DFT results

Na2TlCrBr6 (R3) by r2SCAN+U+rVV10 -> effective mass of holes in the a–b plane 2.8 m_0, m$_h$* along c 4.1 m_0
Sn$_3$Au$_4$PdSr$_2$ (P$\bar{4}$m2) by r2SCAN -> computed band gap including spin-orbit coupling 0.00 eV
CeSrLi$_2$F$_8$ (I$\bar{4}$) by r2SCAN -> formation energy relative to the convex hull 4 meV atom⁻¹, cohesive energy per atom 5.13 eV/atom, calculated density 4.17 g/cc
Zn$_2$Cu$_5$Pd (Pbam) by r2SCAN -> density of states at the Fermi energy 0.31 per eV per atom
Mo$_2$NbTe$_4$Se$_2$ (R3m) by r2SCAN+rVV10 -> mean Bader basin volume V$_{Bader}$ of Nb 14.1 Å^3, mean Bader basin volume V$_{Bader}$ of Mo 16.0 Å^3, mean Bader basin volume V$_{Bader}$ of Te 29.8 Å^3, mean Bader basin volume V$_{Bader}$ of Se 27.4 Å^3
RuNi$_2$Se$_4$ (P$\bar{1}$) by r2SCAN -> n(Ni 3d) per atom summed over filled states 8.7, Ni 3d-band center vs. E$_F$ (occupied states) -2.24 eV, n(Ru 4d) per atom summed over filled states 7.1, Ru 4d-band center vs. E$_F$ (occupied states) -2.51 eV, n(Se 4p) per atom summed over filled states 4.3, Se 4p-band center vs. E$_F$ (occupied states) -4.29 eV
Ta$_2$Eu$_3$N$_6$ (I4/mmm) by r2SCAN -> average volume per atom 14.5 A^3/atom
CuNi$_2$Sc$_2$ (P4/mbm) by r2SCAN -> perceptual lightness L* 81, CIELAB a* 1, CIE b* 3, metric chroma C*$_{ab}$ 3